First-principles data

With PBEsol, we obtain for 4H-germanium in P6₃/mmc (-2.4% strain applied along the [112̄0] axis) an E_strain of 5.017 meV per atom and a σ (uniaxial, tension positive) of -3.011 GPa.
Calculations on TaSn in P213 with PET-OMAD-S (machine-learned potential) yield an atomic volume of 19.5 A^3/atom.
With r²SCAN, we obtain for B₂PAs in I4̄2d ((100)-plane biaxial strain: +0.8%) an atomic volume of 12.8 A^3/atom.
Calculations on MgHfGa₆ in P4/mmm with PBEsol yield a density of states within about 0.2 eV of the Fermi energy of 0.349 states/eV per atom, a Hill shear modulus of 35.79 GPa, an E_VRH of 93.69 GPa, a C11 of 132.2 GPa, a C12 of 55.76 GPa and a C13 of 55.48 GPa.
Calculations on PtPdAg₄ in Pmmm with LDA yield an atomic volume of 15.5 A^3/atom.
Calculations on La2RuZn3 in R-3m with SCAN+rVV10 (remark: doubtful: it includes the strain energy of another functional's geometry) yield a ΔHf of -0.32 eV/atom.
With PBEsol0, we obtain for MgZn3Se2Te2 in P3m1 (-2.4% biaxial strain in the (0001) plane) a theoretical electronic band gap of 2.16 eV.
Calculations on Zr4Ti2O3 in C2/m with LDA yield a density of states within about 0.4 eV of the Fermi energy of 0.445 states/eV per atom and a highest Γ-point phonon frequency of the simulation cell of 478.0 cm-1.